| formula | space group | case | method | remark | ⁶⁷Zn Fermi contact parameter a [MHz] | b(⁶⁷Zn) (hyperfine convention A∥ = a + 2b) [MHz] |
|---|---|---|---|---|---|---|
| wurtzite zinc oxide | P6_3mc | Zn vacancy paired with a F substitutional on O, charge 0, spin 1/2, about C1 symmetry, nucleus: Zn with 4 O at 1.94 to 2.00 Å, 2.0 Å from the atom with the most spin, the higher in isotropic coupling's size of 2 such | HSE06 | the isotropic part lacks core polarization | -19.5 | -1.85 |